1. AcBr2I (Cmcm, no. 63), (001) slab, 9.5 Å thick: MACE-MPA-0 (machine-learned potential) specific surface energy 0.10 J/m2
2. Rb2NaIrCl6 (P-3m1): PET-OMAD-S+D3(BJ) (machine-learned potential) (remark: without LO-TO splitting) highest-frequency Γ mode without LO–TO splitting 327 cm^-1
3. MnZn2O3 (Cc, no. 9): r2SCAN largest on-site spin moment 4.115 μB
4. LaRuIrAs2 (I-4m2, no. 119): HISS cell volume per atom 19.0 Å³/atom
5. PtPdAuBi (F-43m): PBEsol length of lattice vector a 6.598 angstrom
6. CoCuIn2 (P6/mmm, no. 191), Sn replacing In (next to 3 Co, 3 Cu and 3 In), 1/18 substitution: OFR2 average DOS within approximately ±0.4 eV of the Fermi level 0.558 states/eV per atom, near-EF spin polarization -47.12 %, cell spin magnetic moment 11.86 μB, largest on-site spin moment 1.415 μB
7. Cs2Ni3S4 (Fmmm, no. 69), (110) slab, 5.0 Å thick: HISS net magnetization 0.22 μB/atom
8. MgCd3Zn2O6 (R3, no. 146), Hg replacing Cd, 1/12 substitution: PBE0 theoretical widest gap in the density of states around EF 2.335 eV, theoretical highest occupied to lowest unoccupied eigenvalue gap 2.335 eV
9. Nb6Mn3O11 (P-3m1): r2SCAN (remark: not the ground state) length of lattice vector a 6.080 angstrom, cell parameter along the c axis 7.628 angstrom; vs observed: a = 6.08, c = 7.627 Å (single crystal, single-crystal X-ray diffraction)
10. Hf3S2Se2Te2 (C2), sheet, 1 layer: HSE06+D3 theoretical lowest direct bandgap 1.889 eV
11. BiSb3Te6 (C2): LDA average DOS within approximately ±0.4 eV of the Fermi level 0.576 states/eV per atom
12. RuBiPb (Fdd2, no. 43): WC enthalpy of formation 0.30 eV per atom
13. Rb2SrSn2Se4 (C2/m, no. 12), P replacing Se (7-fold site), 1/12 substitution: HSE06 (remark: doubtful: the k-mesh, or the interpolation on it, may be too coarse) theoretical widest gap in the density of states around EF 0.921 eV
14. Au2AgZn4 (R-3m, no. 166), (0001) slab, 20.7 Å thick: r2SCAN+SOC average DOS within approximately ±0.2 eV of the Fermi level 0.267 states/eV per atom
15. La3RhAg2In3 (P-62m, no. 189), (10-10) slab, 19.5 Å thick: HSE06 average DOS within approximately ±0.2 eV of the Fermi level 0.683 states/eV per atom
16. Bi2Se3O10 (C2/c), Te substituting for Se (4-fold site), 1 in 6: SevenNet-0 (machine-learned potential) energy of substitution -0.15 eV
17. ZrPtSSe3, 2D sheet: PBEsol (remark: doubtful) E_vac − E_CBM 4.74 eV
18. KH4F5 (I4_1/a, no. 88), Se replacing F (3-fold site), 1/20 substitution: B3LYP theoretical widest gap in the density of states around EF 3.659 eV, theoretical highest occupied to lowest unoccupied eigenvalue gap 2.139 eV, cell spin magnetic moment 1 μB
19. Na3ScF6 (P21/c), (001) surface, 12.2 Å film: PBEsol specific surface energy 0.42 J/m2
20. MnFe3Co (Imm2, no. 44), (110) slab, 7.9 Å thick: mBEEF average DOS within approximately ±0.2 eV of the Fermi level 1.208 states/eV per atom, near-EF spin polarization -43.84 %, largest on-site spin moment 3.414 μB
21. MoWRu6Ge8 (R3, no. 146): MACE-MPA-0 (machine-learned potential) θD^el 387.4 K
22. TlNiGaF6 (P312): r2SCAN largest on-site spin moment 1.756 μB
23. Ag6InAu (Pmm2): r2SCAN cell volume per atom 17.8 Å³/atom
24. SrPd3Au2 (P6/mmm, no. 191), La replacing Sr, 1/6 substitution: r2SCAN+rVV10 average DOS within approximately ±0.4 eV of the Fermi level 0.488 states/eV per atom